Calculated properties

With DFT-HSE06, we obtain for Au2Pd2Ni3La2 (No. 42) a heat of formation of -0.6 eV per atom.
Calculations on WMoV4Ti2Si4 (No. 8) with DFT-PBEsol yield a B_0 of 191 GPa.